* Sc2NiAl4Si2 (I4/mmm): SevenNet-0 (machine-learned potential) volume 16.6 Å³ per atom
* MgO8Cl2 (P2_1/c), neutral O vacancy (site 1 of 4), supercell of 44 atoms: HSE06 calculated widest gap near the Fermi level 6.934 eV, calculated gap between filled and empty levels 6.934 eV